First-principles data

Compound & Symmetry & Functional & min. optical phonon freq. at Γ (imag. as negative) [cm^-1] \\
\hline
SrSn2 & P-3m1 & SG4 & 106.4 \\
Sb4AlNAs4 & #82 & DFT (PBEsol) & 49.02 \\